First-principles data

## O/Mo(110) at +1% strain
r²SCAN (VASP, four layers) results
O adsorption energy at 1/4 ML coverage: -4.46 eV
differential adsorption energy of oxygen on going from 1/4 to 1/2 monolayer: -4.18 eV
differential O chemisorption energy (1/2 → 1 ML): -3.63 eV
adsorption-induced work-function shift ΔΦ at θ = 1/4 ML: -0.03 eV
out-of-plane O vibration frequency at 1/4 monolayer: 485 cm^-1

## oxygen on the (0001) face of cobalt
BEEF-vdW (VASP) results
O adsorption energy at 1/4 ML coverage: -2.58 eV
adsorption-induced work-function shift ΔΦ at θ = 1/4 ML: 0.69 eV

## O/Pt(1 ML)/Ir/Pt(111) system
PET-MAD (a learned potential) results
O adsorption energy at 1/4 ML coverage: -2.11 eV
differential adsorption energy of oxygen on going from 1/4 to 1/2 monolayer: -1.49 eV
differential O chemisorption energy (1/2 → 1 ML): -0.389 eV
out-of-plane O vibration frequency at 1/4 monolayer: 458 cm^-1

## oxygen on Re(0001) at -2% strain
the mean of r²SCAN and BEEF-vdW results
O adsorption energy at 1/4 ML coverage: -3.41 eV
differential adsorption energy of oxygen on going from 1/4 to 1/2 monolayer: -3.29 eV
out-of-plane O vibration frequency at 1/4 monolayer: 559 cm^-1
energy to exchange the top two layers with adsorbed oxygen: 0.00 eV/atom

## oxygen on a monolayer of Ni on Co(0001)
PET-MAD (a learned potential) results
O adsorption energy at 1/4 ML coverage: -3.44 eV
differential adsorption energy of oxygen on going from 1/4 to 1/2 monolayer: -2.42 eV
differential O chemisorption energy (1/2 → 1 ML): -0.591 eV
out-of-plane O vibration frequency at 1/4 monolayer: 552 cm^-1

## O adlayer on a monolayer Os film atop Ir on Pd(111) under an imposed strain of +8%
BEEF-vdW (Quantum ESPRESSO) results
O adsorption energy at 1/4 ML coverage: -3.41 eV
differential adsorption energy of oxygen on going from 1/4 to 1/2 monolayer: -2.78 eV
differential O chemisorption energy (1/2 → 1 ML): -1.24 eV
adsorption-induced work-function shift ΔΦ at θ = 1/4 ML: 0.05 eV
out-of-plane O vibration frequency at 1/4 monolayer: 352 cm^-1

## O/Lu(0001) at +8% strain
PET-MAD (a learned potential) results
O adsorption energy at 1/4 ML coverage: -7.61 eV
differential adsorption energy of oxygen on going from 1/4 to 1/2 monolayer: -7.51 eV
differential O chemisorption energy (1/2 → 1 ML): -7.45 eV
out-of-plane O vibration frequency at 1/4 monolayer: 142 cm^-1

## O/Ag(111) at +2% strain
BEEF-vdW (Quantum ESPRESSO) results
O adsorption energy at 1/4 ML coverage: -0.301 eV
adsorption-induced work-function shift ΔΦ at θ = 1/4 ML: 1.22 eV

## O/Rh(111) at -3.5% strain
the mean of r²SCAN and BEEF-vdW results
O adsorption energy at 1/4 ML coverage: -1.87 eV
differential adsorption energy of oxygen on going from 1/4 to 1/2 monolayer: -1.36 eV
differential O chemisorption energy (1/2 → 1 ML): 0.0328 eV
adsorption-induced work-function shift ΔΦ at θ = 1/4 ML: 0.73 eV
out-of-plane O vibration frequency at 1/4 monolayer: 515 cm^-1
energy to exchange the top two layers with adsorbed oxygen: 0.00 eV/atom

## O/Hf(0001) at +3% strain
r²SCAN (our DFT code, free layers: 2, layers: 6, vacuum ang: 20) results
O adsorption energy at 1/4 ML coverage: -6.58 eV
differential adsorption energy of oxygen on going from 1/4 to 1/2 monolayer: -6.33 eV
out-of-plane O vibration frequency at 1/4 monolayer: 442 cm^-1

## atomic oxygen on the Ru monolayer supported on Pt(111)
RPA (GPAW) results
O adsorption energy at 1/4 ML coverage: -2.86 eV

## O/Ni(111) at +4% strain
BEEF-vdW (VASP, free layers: 2, k points: 12, layers: 4) results
O adsorption energy at 1/4 ML coverage: -2.33 eV
differential adsorption energy of oxygen on going from 1/4 to 1/2 monolayer: -1.54 eV
differential O chemisorption energy (1/2 → 1 ML): -0.179 eV

## oxygen on two atomic layers of aluminum supported on the (110) face of vanadium (strain -0.5%)
PET-MAD (a learned potential) results
O adsorption energy at 1/4 ML coverage: -5.46 eV
differential adsorption energy of oxygen on going from 1/4 to 1/2 monolayer: -5.18 eV
differential O chemisorption energy (1/2 → 1 ML): -5.56 eV
out-of-plane O vibration frequency at 1/4 monolayer: 463 cm^-1

## atomic oxygen on the Pt monolayer supported on Au(111)
HSE06 (our DFT code) results
O adsorption energy at 1/4 ML coverage: -1.56 eV
adsorption-induced work-function shift ΔΦ at θ = 1/4 ML: 0.00 eV

## oxygen on Au(111)
r²SCAN (VASP, free layers: 2, k points: 12, layers: 4) results
O adsorption energy at 1/4 ML coverage: -0.145 eV
adsorption-induced work-function shift ΔΦ at θ = 1/4 ML: 0.60 eV
out-of-plane O vibration frequency at 1/4 monolayer: 386 cm^-1

## O_ads on W(110) covered with one monolayer of Re (strain = +0.7%)
PET-MAD (a learned potential) results
O adsorption energy at 1/4 ML coverage: -4.16 eV
differential adsorption energy of oxygen on going from 1/4 to 1/2 monolayer: -4.12 eV
differential O chemisorption energy (1/2 → 1 ML): -3.58 eV
out-of-plane O vibration frequency at 1/4 monolayer: 474 cm^-1